Simulation summary

cleavage of hydrogen from surface-bound CH3NC(CH3)N, with CH3NC(CH2)N and H both staying adsorbed, on RuAl(100) terminated by aluminum; harmonic transition-state theory on r²SCAN+rVV10//rev-vdW-DF2 (remark: the same calculation in rev-vdW-DF2 missed its lab check on barriers); log10 of the reverse reaction rate per site in s⁻¹ at unit coverages and 300 °C 2.6
hydrolysis of the Si–O bond in the SiO2 cluster model Si(OSiH3)3-OSiH3 by H2O in aqueous solution, pure water, 3 explicit water molecules added, via the associative pathway; PBE0-D3(BJ)/SMD//B3LYP-D4 (remark: this method missed its lab check); Gibbs free energy of the reactant complex relative to the separated reactants at 25 °C 28.5 kJ mol⁻¹; relative free energy ΔG of the adduct IM1 at 25 °C (separated reactants taken as zero) 65.5 kJ mol⁻¹; relative Gibbs energy of the adduct INT2 (25 °C, separated reactants as zero) 87.2 kJ mol⁻¹; Gibbs free energy change from the separated reactants to the product complex at 25 °C 27.0 kJ mol⁻¹
isolated neutral Na–Na diatomic system, lowest electronic state identified; scalar-relativistic r²SCAN; E_HOMO at R = 1.4 Å -3.72 eV; E_HOMO at R = 1.5 Å -3.68 eV; E_HOMO at R = 1.6 Å -3.64 eV; E_HOMO at R = 1.8 Å -3.57 eV; E_HOMO at R = 2 Å -3.49 eV; E_HOMO at R = 2.2 Å -3.42 eV
Al (Fm-3m, cubic), jump of one solute Rh atom into a neighboring Al vacancy, migration path of 2.83 Å, initial-to-final site vector (0, 0.5, 0.5) in crystal coordinates; DFT-PBEsol (remark: not checked against measurements); saddle-point energy relative to the initial state 1.30 eV